DFT results

crystal & system & functional & energy cost of deforming the surface to its adsorbed geometry [eV] & adsorbate distortion energy [eV] & interaction energy of adsorbate and substrate frozen in their adsorbed geometries [eV] & non-local van der Waals contribution to the adsorption energy [eV] \\
\hline
SiMe3Cl adsorbed on chlorinated rutile TiO2(110), with 2.6 terminal Cl and 2.6 bridging Cl per nm² & undissociated, 0.87 molecules/nm² & r2SCAN+rVV10 & 0.11 & 0.06 & -0.97 & -0.43 \\